Computed values

G0W0 and the Wannier-Mott model, for the lowest exciton, which may be dark or indirect gives Cs₂MgSn₃Se₈ in P2₁2₁2₁ (structure relaxed with r2SCAN+rVV10) (remark: with the binding by the Wannier–Mott model) a computed optical (excitonic) gap of 2.58 eV. When it is measured, the band gap is 1.92 eV (orthorhombic).
r²SCAN with independent particles and HSE06's gap, where absorption reaches 1 per μm gives ferroelectric Sn₂P₂S₆ (using the r²SCAN-relaxed structure) (remark: by direct transitions alone, 0.18 eV above the indirect gap) a computed optical (excitonic) gap of 3.00 eV.